| compound | symmetry | system | functional | remark | result |
|---|---|---|---|---|---|
| Cl6IrLiNa2 | R3 | neutral native Na interstitial (Na_i), 40 atoms per supercell | GGA-PBEsol | - | total spin moment m_s of the cell 1 μ_B; maximum local spin moment 0.194 μ_B |
| Cu3DyFe4O12 | Im-3 | substitutional Re on the Fe site (Re_Fe), on 1 of 8 sublattice sites | SCAN+rVV10 | doubtful | total spin moment m_s of the cell 34.11 μ_B |
| Cd2Se3Zn | P3m1 | substitutional Ag on the Cd site (Ag_Cd) (site 2 of 2), on 1 of 8 sublattice sites | r2SCAN+D3(BJ)-ATM | doubtful: the moment doesn't fit the electron count, so bands are partly filled on this k-mesh | total spin moment m_s of the cell 0.556 μ_B; maximum local spin moment 0.087 μ_B |
| Al3GaIn2Sb6 | P-4m2 | neutral native Al interstitial (Al_i), 24 atoms per supercell | HSE | doubtful | total spin moment m_s of the cell 0.250 μ_B; maximum local spin moment 0.024 μ_B |
| HgS4Te4Zn7 | P3m1 | substitutional As on the Te site (As_Te) (site 4 of 4), on 1 of 12 sublattice sites | r²SCAN | doubtful | total spin moment m_s of the cell 0.252 μ_B; maximum local spin moment 0.052 μ_B |
| CsH | P63/mmc | neutral H vacancy (V_H), 36 atoms per supercell | DFT-LDA | doubtful: the moment doesn't fit the electron count, so bands are partly filled on this k-mesh | total spin moment m_s of the cell 0.867 μ_B; maximum local spin moment 0.090 μ_B |
| Hg2Mo2O7 | P-1 | substitutional Ag on the Hg site (Ag_Hg) (site 2 of 2), on 1 of 8 sublattice sites | rMS-RPBEl | - | total spin moment m_s of the cell 1 μ_B; maximum local spin moment 0.219 μ_B |
| Mg2Zn3SSe4 | Imm2 | Cu substituting for Mg (next to 4 Se), 1 in 10 | GGA-PBEsol | - | total spin moment m_s of the cell 0.999 μ_B; maximum local spin moment 0.280 μ_B |
| LaO6Y3 | R3 | neutral Li at an interstitial site (Li_i), 30 atoms per supercell | r2SCAN+D3(BJ)-ATM | - | total spin moment m_s of the cell 1 μ_B; maximum local spin moment 0.090 μ_B |
| Ca4MgS5 | Immm | neutral Ca vacancy (V_Ca) (site 2 of 2), 30 atoms per supercell | r²SCAN | doubtful: the moment doesn't fit the electron count, so bands are partly filled on this k-mesh | total spin moment m_s of the cell 1.193 μ_B; maximum local spin moment 0.157 μ_B |
| MoS3TeW | R3m | neutral Te on the Mo site (Te_Mo), 54 atoms per supercell | DFT-LDA | doubtful: the moment doesn't fit the electron count, so bands are partly filled on this k-mesh | total spin moment m_s of the cell 1.534 μ_B; maximum local spin moment 0.183 μ_B |
| stannite-type Cu2GeSe4Zn | - | substitutional Cr on the Ge site (Cr_Ge), on 1 of 4 sublattice sites | r²SCAN | - | total spin moment m_s of the cell 2 μ_B; maximum local spin moment 2.761 μ_B |